Computed values

Task: estimate the PET-OMat-S (machine-learned potential) result for a sheet of NiCl2 (-1.2% biaxial strain in its plane) (remark: without LO-TO splitting).
Answer: highest optical phonon frequency at Γ 268 cm^-1

Q: What does DFT (PBEsol) give for ScAlN2 [P3m1] (remark: without LO-TO splitting)?
A: The highest optical phonon frequency at Γ is 662 cm^-1.

Task: estimate the SevenNet-0 (machine-learned potential) result for TiSiC₂ [#186] (remark: without LO-TO splitting).
Answer: highest optical phonon frequency at Γ 742 cm^-1

Task: estimate the vdW-DF-cx result for SiSn [#186] (remark: without LO-TO splitting).
Answer: highest optical phonon frequency at Γ 344 cm^-1